Q: What does r²SCAN+rVV10 give for CdAl2SiAs4 [I-4, no. 82]?
A: The E_form is -0.4 eV atom⁻¹.

Q: What does r²SCAN give for PrIrH6 [R-3m]?
A: The E_form is -0.6 eV atom⁻¹.

Task: estimate the r²SCAN result for Ta3Co2Ir9Cd4 [Cmmm].
Answer: E_form -0.4 eV atom⁻¹

Task: estimate the r²SCAN result for Zr8Ru2N5 [P-3m1, no. 164].
Answer: E_form -1.3 eV atom⁻¹

Q: What does r²SCANh give for Ag23InS8Br8 [C2]?
A: The E_form is -0.3 eV atom⁻¹.

Q: What does r²SCAN give for Ca2Sn5Te8 [P4/mmm, no. 123]?
A: The E_form is -0.6 eV atom⁻¹.

Q: What does HSE06 give for Sr7ZnMn16F48 [P-31m, no. 162]?
A: The E_form is -3.2 eV atom⁻¹.

Task: estimate the BEEF-vdW result for WMoO6 [Pmn21].
Answer: E_form -2.0 eV atom⁻¹

Task: estimate the r²SCAN result for MgNb3C3 [I4132, no. 214].
Answer: E_form -0.3 eV atom⁻¹

Q: What does r²SCAN give for MoNi10B3 [Fm-3m]?
A: The E_form is -0.2 eV atom⁻¹.

Q: What does r²SCAN give for Ta2Co2AlGe [P-4m2, no. 115]?
A: The E_form is -0.3 eV atom⁻¹.

Q: What does r²SCAN give for Ta2OsAu [P4/nmm, no. 129]?
A: The E_form is -0.2 eV atom⁻¹.

Task: estimate the HSE06 result for Ca3Cd(O2)4 [R-3].
Answer: E_form -1.6 eV atom⁻¹

Task: estimate the r²SCAN result for MoRe2PtC2 [P-6m2, no. 187].
Answer: E_form 0.0 eV atom⁻¹

Q: What does r²SCAN+D4 give for B3ON2F [Pnma, no. 62]?
A: The E_form is -2.0 eV atom⁻¹.

Q: What does r²SCAN+rVV10 give for ThO(CO3) [P-62c]?
A: The E_form is -2.9 eV atom⁻¹.